[Si(C3H3O4)(OH)3] dissolved in water, tetrahedral, singlet, ligand bound by 1 carboxyl O, protonated at carboxyl O; ligand, in any protonation state: malonate; B3LYP-D4/C-PCM with no outer waters; distance from the most positive H to its bonded O atom: 0.977 Å; vibrational zero-point energy: 286.9 kJ mol⁻¹; number of atoms directly bonded to the silicon atom: 4
adlayer of ScCp on Sc/Si-terminated ScSi(010) (axes c < a < b), surface cell area 1.6 nm²; optB88-vdW//rev-vdW-DF2 (remark: not checked against measurements; the program warned about an electronic state); adsorbate formation energy averaged over the layer, 5.0 nm⁻², with chemical potentials set by Sc(s), CH4(g) and H2(g): 4.06 eV
an O vacancy near the interface of monoclinic HfO2(001) on amorphous SiO2, 0.6 Å into the amorphous SiO2 from interface 1, total charge 0, reaction: the O vacancy + H2 → 2 H on its cations; r2SCAN+rVV10 + transition-state theory with a kT/h prefactor (remark: one path at one site in one model; a lower spin state wasn't relaxed; not checked against measurements); base-10 logarithm of the zero-point-corrected forward rate in s⁻¹ at 125 °C: 8.3; base-10 logarithm of the zero-point-corrected forward rate in s⁻¹ at 400 °C: 10.4; log10(k_reverse [s⁻¹]) at 125 °C, incl. ZPE: -9.4; log10(k_reverse [s⁻¹]) at 400 °C, incl. ZPE: 0.0
gas-phase dissociation PH2(tBu) → PH2 + tBu; r2SCAN-D4//ωB97X-D3(BJ) (remark: not checked against measurements); bond cleavage energy at 0 K: 2.41 eV
substitutional F on the O site in amorphous In-Zn-O (In:Zn = 1:5), on a fourfold-coordinated O site with Zn (1.90, 1.91, 1.92 Å) and In (2.30 Å) neighbors in the pristine host; DD-PBE0 (remark: a learned potential made the glass; not checked against measurements; one site in one model; may include the glass's own relaxation; the ion has left its site, so it's more like an interstitial near a neutral vacancy); (+/−) transition level below the conduction band: -0.18 eV
oxygen vacancy (V_O) close to the interface between amorphous Al2O3 and amorphous In3GaZn2O8, 2.6 Å from interface 1 in a-In3GaZn2O8, coordinated by 3 In and 1 Zn; TASK (remark: one site in one model; a metastable level in HSE06; the glass itself may hold the carrier; not converged with the cell's size; the same calculation in HSE06 missed its lab check); +1/0 trap level above the valence band edge of amorphous In3GaZn2O8: 1.27 eV
OH-covered wurtzite CoO(0001) (5.7 bridging OH/nm²) as a model for the native oxide on Co, reaction [C5H7O2]* + MoCl5 → Cl* + [C5H7O2]MoCl4* at a full inhibitor layer of acetylacetone (enol) (bound by Hacac + OH* → C5H7O2* + H2O; 2.8 per nm²), 1.40 nm² supercell; HSE06-D3(BJ)//r2SCAN+rVV10 (remark: not checked against measurements; from a constrained structure, not a true saddle; its electronic state is in doubt); E_TS relative to the separated reactants: 0.34 eV; barrier height measured from the adsorbed state: 4.02 eV
bare AlN(10-10), ordered monolayer of the thiol C12H26S (R-SH → RS* + H*, R = dodecyl, H* on a surface anion), 2.59 molecules per nm², 2 per cell; optB88-vdW on rev-vdW-DF2 geometries (remark: not checked against measurements); SAM formation energy per molecule vs the unfunctionalized surface and gas-phase precursor (negative if exothermic): -4.35 eV
HfO2 (T phase, P42/nmc symmetry), -1% biaxial strain relative to the polar phase's (101) plane, lowest-energy orientation for this phase; r2SCAN+rVV10; average effective coordination number of Hf: 6.6; mean interatomic distance from Hf to its bonded neighbors: 2.132 Å; average effective coordination number of O: 3.3; mean interatomic distance from O to its bonded neighbors: 2.132 Å
gas-phase reaction GeMe3(NCO) → GeMe3 + NCO; PBE0-D3(BJ); d_reactant(Ge-N), leaving ligand: 1.855 Å; Wiberg-Mayer bond order to the leaving group (total): 0.75; k_rel (relaxed force constant) of the bond undergoing dissociation: 271 N/m; Σq_Bader over the atoms of the leaving ligand, reactant state: -0.69 e; electronic bond dissociation energy without fragment relaxation: 452 kJ mol⁻¹
Mo (Im-3m), Ti-N pair (Ti on Mo's site and interstitial N), 108-site supercell; RPBE on rescaled r2SCAN geometries (remark: not checked against measurements; the interaction reaches far, so further shells and periodic images may matter); binding energy (most stable structure identified, positive for attraction and negative for repulsion): 0.511 eV
Al_Ga+F near the a-SiO2/a-InGaZnO4 interface (model 2), 2.3 Å from interface 1 on the amorphous InGaZnO4 side; DFT-r2SCAN (remark: one site in one model; shallow levels aren't counted; the passivant doesn't stay bonded at the defect; includes a wider rearrangement of the stack; its depth differs with its charge); q(E_F = E_VBM), a-InGaZnO4: 1 e; q at E_F = E_CBM of amorphous InGaZnO4: -1 e
(10-11)-oriented Pd2Si surface (P-62m, hexagonal), outer planes as cut: Pd/Si/PdSi/Si at depths of 0.0/0.2/0.7/1.2 Å; rev-vdW-DF2 (remark: not checked against measurements); specific surface energy (at mid-range chemical potentials): 1.59 J m⁻²; specific surface energy (Si-poor limit): 1.77 J m⁻²; specific surface energy (Si-rich limit): 1.41 J m⁻²
NbPd2 (Immm); r2SCAN with spin–orbit coupling + Boltzmann transport (remark: the same calculation in r2SCAN missed its lab check); ρ_a(373 K), phonon-limited: 13.0 micro-ohm cm; b-axis phonon-limited resistivity at 373 K: 13.7 micro-ohm cm; phonon-limited electrical resistivity along c at 373 K: 27.2 micro-ohm cm; phonon-limited electrical resistivity at 373 K, averaged over directions: 16.1 micro-ohm cm
antipolar orthorhombic (Pbca) HfO2 with Ti on 37.5% of the cation sites, stress-free, one quasi-random Hf20Ti12O64 cell; HSE06 on r2SCAN+rVV10 geometries (remark: not checked against measurements); calculated bandgap (counting any defect levels): 4.12 eV
SiHCl3 on hydroxylated α-Al2O3(0001) with 15.3 bridging OH per nm², 0.73 intact molecules per nm²; rev-vdW-DF2//r2SCAN+rVV10 (remark: not checked against measurements); adsorbate binding energy E_b (more negative = stronger binding): -0.43 eV